Simulation summary

Br/Al₃Ta(110) (adatom, Al-terminated surface, preadsorbed I at 2.9 nm⁻²), simulation cell of 1.4 nm² in the surface plane by rev-vdW-DF2 → shortest Br–Al bond length between adsorbate and surface 2.55 angstrom
orthorhombic (Pca2_1) Hf₀.₅Zr₀.₅O₂(001) ferroelectric capacitor with Ti-terminated TiN(111) electrodes at zero bias, 8 cation planes thick, ordered alloy, rock-salt TiN strained to fit the film, single domain, polarization counted from cubic fluorite, with Ga in place of all the outermost cations and 1/2 O removed for each outermost cation at its top interface by LDA on r2SCAN+rVV10 geometries (remark: not checked against measurements; an interface reacted; such voltages were far off in lab checks, mostly with the wrong sign) → (φ_n^top − φ_n^bottom)/e at zero displacement field 1.31 V
wurtzite zinc monoxide, molybdenum at the zinc position (Mo_Zn), charge +2, spin 1, about C3v symmetry, nucleus: Mo with 5 O at 1.91 to 2.19 Å, part of the defect and with the most spin by HSE06 (remark: transition-metal guests' couplings missed their lab check; the orbital term is left out, and may be large) → ⁹⁵Mo Fermi contact coupling 90.6 MHz, anisotropic ⁹⁵Mo hyperfine constant b (A∥ = a + 2b) -15.7 MHz
gaseous La(NEtMe)2(OH), name: bis(ethylmethylamido)(hydroxo)lanthanum by ωB97M-V//ωB97X-D3(BJ) (remark: not checked against measurements) → VIE 7.11 eV, adiabatic ionisation potential (AIP) 6.40 eV, vertical electron affinity 0.12 eV, electron affinity E(optimized neutral) − E(optimized anion) 0.26 eV, anion VDE 0.44 eV
rutile titanium(IV) oxide (space group P4₂/mnm), technetium at the titanium position (Tc_Ti), charge +2, spin 1/2, about C2 symmetry, nucleus: O with 3 Ti at 1.93 to 1.97 Å, 5.45 Å from the atom with the most spin, mean of 4 alike by r2SCAN on HSE06 geometries → C_Q(¹⁷O) 1.36 MHz, spin-up minus spin-down electron count in the atom's Voronoi cell 0.001 electrons
unsupported 8-cation-layer Hf₀.₅Zr₀.₅O₂ (110) slab cleaved from the monoclinic P21/c phase, alternating Hf/Zr layers, coverage of 3 HF per 38 Å² surface cell on each side by r2SCAN+rVV10 (remark: not checked against measurements; sensitive to the arrangement of H) → cation interlayer relaxation Δd_7,8 vs. bulk (counted from the higher-E_vac surface) 4.2 %
P-doped ZnO (P63mc, 1.39% of Zn sites substituted, 5.9×10²⁰ cm⁻³), ordered doping, neutral 3m-symmetry centers, lattice parameters constrained to undoped r2SCAN values, excluding spin-orbit coupling by r2SCAN (remark: not checked against measurements) → rigid-band E_F − E_CBM of the pure host at equal electron concentration 1.471 eV, DOS(E_F) of the pristine host under equivalent rigid-band electron doping 2.6e+21 per eV per cm³
gas-phase dissociative ionization e⁻ + BMe3(PMe3) → BMe2(PMe3)⁺ + CH3 + 2 e⁻ by PBE0-D3(BJ)//ωB97X-D3(BJ) (remark: not checked against measurements) → thermochemical threshold at 0 K 8.31 eV
attack of two HF on the B–O bond of BF₂-OSi(OH)₃ (borosilicate glass cluster model) in water, 3 extra explicit H2O, [preassociated etchant] = 1 M, associative mechanism by LC-ωPBE-D3(BJ)/SMD//B3LYP-D4 (remark: this method missed its lab check; no saddle was found, so a constrained structure stands in for it) → free energy at 25 °C of the third activated complex (cleavage of the B-O bond) with the separated reactants taken as zero 46.9 kJ/mol
CH₃OH(ads) → CH₃O(ads) + H(ads) on Mo(110) at an I precoverage of 6.2 nm⁻², simulation cell of 1.12 nm² in the surface plane by harmonic transition-state theory on r2SCAN+rVV10//rev-vdW-DF2 (remark: the same calculation in rev-vdW-DF2 missed its lab check on clean surfaces' barriers; any barrier to entering the layer is left out) → log10(reaction probability per collision from the gas) at 300 °C, site blocking by the layer ignored -0.7
the aqueous cleavage of the Sn-O bond of Sn(OH)F2-OSn(OH)3 (a cluster model of SnO2) by acid hydrolysis with H3O⁺, 3 further explicit waters, etchant at 1 mol/L, hydrolysis by PBE0-D3(BJ)/SMD//B3LYP-D4 (remark: this method missed its lab check; the change with temperature is unreliable; the metal has fewer neighbors than in many solids, so may react far more easily than its film; the metal may hold too few waters; ωB97M-V's barriers on metals are below measured ones; forms with a further bridge, which can be much lower, were left out) → base-10 logarithm of the per-bond Eyring rate in s⁻¹ at 80 °C and an etchant concentration of 1 mol L⁻¹ 4.5, base-10 logarithm of the per-bond Eyring rate in s⁻¹ at 160 °C and an etchant concentration of 1 mol L⁻¹ 5.9
amorphous GaZnO_x (Ga/Zn = 1/1), O atom (bonded to 3 Ga at 1.84 to 1.89 Å), pristine structure from quench run 6 by r2SCAN (remark: such values missed their lab check; a learned potential made the glass) → ¹⁷O quadrupole coupling constant (C_Q) 5.91 MHz, quadrupolar asymmetry parameter η_Q 0.40